MgSnP2 (I-42d) / r2SCANh / E_f -0.42 eV per atom
Y₂Fe₂Ga₂C (C2/m) / PBEsol / E_f -0.51 eV per atom
Bi₄O₄Se₃ (Amm2) / r2SCAN+rVV10 / E_f -0.96 eV per atom
La₄PdCu₃ (Pm) / r2SCAN / E_f -0.33 eV per atom